Calculated properties

rVV10 gives a Ga atom occupying a Se lattice site in AgNbO$_7$Se$_2$ [Cmcm] (1 in 8) a net spin magnetic moment per cell of 1 μB and a largest atomic spin magnetic moment of 0.256 μB.
HSE06 predicts that 6H-BaFeO$_3$ has a largest atomic spin magnetic moment of 4.076 μB.